Task: estimate the scalar-relativistic r²SCAN result for a neutral Ne atom interacting with a neutral Kr atom in vacuum (lowest electronic state found, positive if the Kr end is positive).
Answer: electric dipole moment at an internuclear distance of 2.8 Å -0.10 D and electric dipole moment at an internuclear distance of 3 Å -0.05 D

Q: What does ωB97M-V without VV10//ωB97X-D3(BJ) give for gaseous FeCpCl (name: chloro(cyclopentadienyl)iron)?
A: The μ_tot is 3.28 D.

Task: estimate the scalar-relativistic r²SCAN result for a neutral Nb atom interacting with a neutral Xe atom in vacuum (lowest electronic state found, positive if the Xe end is positive).
Answer: electric dipole moment at an internuclear distance of 0.35 Å -2.87 D, electric dipole moment at an internuclear distance of 0.4 Å -3.87 D, electric dipole moment at an internuclear distance of 0.45 Å -3.51 D, electric dipole moment at an internuclear distance of 0.5 Å -2.76 D, electric dipole moment at an internuclear distance of 0.6 Å 0.85 D and electric dipole moment at an internuclear distance of 0.7 Å 1.66 D

Task: estimate the ωB97M-V without VV10//ωB97X-D3(BJ) result for gaseous TaCl4(dmae) (name: tetrachloro(2-dimethylaminoethoxo)tantalum).
Answer: μ_tot 6.81 D

Q: What does PBE0-D3(BJ) give for gaseous Zr(CH2Ph)(NMe2)3?
A: The molecular dipole is 2.32 D, the energy of the highest-lying occupied molecular orbital is -5.45 eV, the calculated HOMO–LUMO gap is 5.10 eV, the zero-point vibrational energy is 948.7 kJ mol⁻¹, the standard absolute molar entropy, 298 K is 650 J/(mol K) and the harmonic wavenumber of the strongest infrared band is 980 1/cm.

Q: What does ωB97M-V without VV10//ωB97X-D3(BJ) give for gaseous Ru(OH)3 (name: trihydroxoruthenium)?
A: The μ_tot is 1.24 D.

Q: What does PBE0-D3(BJ) give for gaseous SbMe2(OMe)?
A: The molecular dipole is 1.16 D, the energy of the highest-lying occupied molecular orbital is -6.59 eV, the calculated HOMO–LUMO gap is 6.01 eV, the zero-point vibrational energy is 298.0 kJ mol⁻¹, the standard absolute molar entropy, 298 K is 400 J/(mol K) and the harmonic wavenumber of the strongest infrared band is 1116 1/cm.

Task: estimate the rev-vdW-DF2 result for gaseous Cd2Cl4, the dimer of CdCl2 (from the crystal with space group R-3m, 1 formula unit per primitive cell).
Answer: total dipole moment μ_tot 0.00 D and harmonic wavenumber of the lowest-frequency vibrational mode 21 1/cm

Q: What does PBE0-D3(BJ) give for gaseous CH3CH(CH3)NCHCHO?
A: The magnitude of the electric dipole moment, μ is 3.19 D, the highest occupied molecular orbital (HOMO) level is -7.60 eV, the calculated HOMO-LUMO gap is 5.42 eV, the ZPE is 353.4 kJ mol⁻¹ and the S⦵ at 298 K is 366 J/(mol K).

Q: What does ωB97M-V without VV10//ωB97X-D3(BJ) give for gaseous ScFCl2 (name: dichlorofluoroscandium)?
A: The μ_tot is 0.40 D.

Task: estimate the scalar-relativistic r²SCAN result for an isolated pair of neutral Si and Ni atoms (lowest electronic state found, positive if the Ni end is positive).
Answer: electric dipole moment at an internuclear distance of 1.8 Å 0.75 D

Q: What does ωB97M-V without VV10//ωB97X-D3(BJ) give for gaseous Mo(NtBu)2Cl2 (name: bis(tert-butylimido)dichloromolybdenum)?
A: The μ_tot is 4.76 D.